InGaZnO4 (space group R3m) doped with 1.4×10²¹ cm⁻³ Re on 11.1% of the Zn sites, crystal with separate Ga and Zn layers, periodic neutral impurities, cell held at the host r2SCAN lattice, point group 1 at the dopant, SOC neglected by DFT (r2SCAN) (remark: not checked against measurements; another form is close in energy, and other methods may prefer it) => average energy of the spin-minority Re d-derived level within the conduction band, referenced to the valence-band maximum 4.30 eV, lowest energy of the minority-spin Re d-like level lying in the conduction band, measured from the valence-band maximum 3.89 eV, top of the minority-spin Re d-derived conduction-band states, measured from the valence band maximum 5.00 eV, filling of the minority-spin CB level with Re d character 0.0 %, percentage of the minority-spin Re d level in the conduction band residing on the Re atom 63 %